Computed values

| Crystal | Symmetry | System | Method | Remark | Result |
|---|---|---|---|---|---|
| beta-Ga2O3 | C2/m | N on O's site, threefold (two tetrahedral Ga neighbors) O site, neutral, 1 unpaired electron, 1e20 defects/cm³ | r²SCAN + T-matrix and Boltzmann transport | this method missed its lab check; leaves out scattering by the defect's spin or reorientation | mean phonon-defect scattering rate (1.5 THz) 0.095 ns⁻¹; mean phonon-defect scattering rate (2 THz) 0.32 ns⁻¹; mean phonon-defect scattering rate (3 THz) 1.3 ns⁻¹; mean phonon-defect scattering rate (4 THz) 6.7 ns⁻¹; mean phonon-defect scattering rate (6 THz) 22 ns⁻¹ |
| α-Al2O3 | R-3c | interstitial Cu, charge +1, no free-carrier scattering, 1e20 defects/cm³ | PBEsol (partly with r²SCAN force constants) + T-matrix and Boltzmann transport | the same calculation in r2SCAN missed its lab check on dopants that give free carriers; the defect's scattering is probably a little low; rough, as an atom is too loosely held to be harmonic | mean phonon-defect scattering rate (2 THz) 1.3 ns⁻¹; mean phonon-defect scattering rate (3 THz) 8.5 ns⁻¹; mean phonon-defect scattering rate (4 THz) 90 ns⁻¹; mean phonon-defect scattering rate (6 THz) 96 ns⁻¹; mean phonon-defect scattering rate (8 THz) 120 ns⁻¹; mean phonon-defect scattering rate (12 THz) 150 ns⁻¹ |
| zinc-blende GeSi | F-43m | W-on-Ge substitution, ordered model, neutral, 2 unpaired electrons, 1e20 defects/cm³ | PBEsol (partly with r²SCAN force constants) + T-matrix and Boltzmann transport | the same calculation in r2SCAN missed its lab check; leaves out scattering by the defect's spin or reorientation; from a small supercell, whose images affect the defect strongly; the real, disordered material conducts heat much less well | mean phonon-defect scattering rate (0.5 THz) 0.066 ns⁻¹; mean phonon-defect scattering rate (1 THz) 1.4 ns⁻¹; mean phonon-defect scattering rate (1.5 THz) 16 ns⁻¹; mean phonon-defect scattering rate (2 THz) 200 ns⁻¹; mean phonon-defect scattering rate (3 THz) 81 ns⁻¹; mean phonon-defect scattering rate (4 THz) 65 ns⁻¹ |
| 4H-SiC | - | F interstitial, 4H polytype, charge -1, no free-carrier scattering, 1e20 defects/cm³ | PBEsol (partly with r²SCAN force constants) + T-matrix and Boltzmann transport | the same calculation in r2SCAN missed its lab check on dopants that give free carriers; the defect's scattering is probably a little low; from a small supercell, whose images affect the defect strongly | mean phonon-defect scattering rate (2 THz) 0.15 ns⁻¹; mean phonon-defect scattering rate (3 THz) 0.75 ns⁻¹; mean phonon-defect scattering rate (4 THz) 2.4 ns⁻¹; mean phonon-defect scattering rate (6 THz) 14 ns⁻¹; mean phonon-defect scattering rate (8 THz) 51 ns⁻¹; mean phonon-defect scattering rate (12 THz) 63 ns⁻¹ |
| GaAs | - | Au-on-Ga substitution, charge -2, no free-carrier scattering, 1e20 defects/cm³ | PBEsol (partly with r²SCAN force constants) + T-matrix and Boltzmann transport | the same calculation in r2SCAN missed its lab check on dopants that give free carriers; the defect's scattering is probably a little low; from a small supercell, whose images affect the defect strongly | mean phonon-defect scattering rate (0.5 THz) 0.11 ns⁻¹; mean phonon-defect scattering rate (1 THz) 36 ns⁻¹; mean phonon-defect scattering rate (1.5 THz) 27 ns⁻¹; mean phonon-defect scattering rate (2 THz) 42 ns⁻¹; mean phonon-defect scattering rate (3 THz) 57 ns⁻¹; mean phonon-defect scattering rate (4 THz) 26 ns⁻¹ |
| ZnInGaO4 | R3m | W on Zn's site, ordered model, charge +4, no free-carrier scattering, 1e20 defects/cm³ | PBEsol (partly with r²SCAN force constants) + T-matrix and Boltzmann transport | the same calculation in r2SCAN missed its lab check on dopants that give free carriers; the defect's scattering is probably a little low; the real, disordered material conducts heat much less well | mean phonon-defect scattering rate (0.5 THz) 0.15 ns⁻¹; mean phonon-defect scattering rate (1 THz) 2.6 ns⁻¹; mean phonon-defect scattering rate (1.5 THz) 18 ns⁻¹; mean phonon-defect scattering rate (2 THz) 150 ns⁻¹; mean phonon-defect scattering rate (3 THz) 160 ns⁻¹; mean phonon-defect scattering rate (4 THz) 160 ns⁻¹ |
| diamond (C) | - | substitutional Cd, charge +1, 3 unpaired electrons, no free-carrier scattering, 1e20 defects/cm³ | r²SCAN + T-matrix and Boltzmann transport | this method missed its lab check on dopants that give free carriers; leaves out scattering by the defect's spin or reorientation | mean phonon-defect scattering rate (4 THz) 22 ns⁻¹; mean phonon-defect scattering rate (6 THz) 260 ns⁻¹; mean phonon-defect scattering rate (8 THz) 43 ns⁻¹; mean phonon-defect scattering rate (12 THz) 50 ns⁻¹; mean phonon-defect scattering rate (16 THz) 110 ns⁻¹; mean phonon-defect scattering rate (24 THz) 120 ns⁻¹ |
| beta-Si3N4 | P6_3/m | Mg-on-Si substitution, charge -2, no free-carrier scattering, 1e20 defects/cm³ | HSE06 (partly with r²SCAN force constants) + T-matrix and Boltzmann transport | the same calculation in r2SCAN missed its lab check on dopants that give free carriers; the defect's scattering is probably a little low; this method makes the pure crystal's conductivity far too high | mean phonon-defect scattering rate (2 THz) 0.66 ns⁻¹; mean phonon-defect scattering rate (3 THz) 8.9 ns⁻¹; mean phonon-defect scattering rate (4 THz) 14 ns⁻¹; mean phonon-defect scattering rate (6 THz) 140 ns⁻¹; mean phonon-defect scattering rate (8 THz) 170 ns⁻¹; mean phonon-defect scattering rate (12 THz) 120 ns⁻¹ |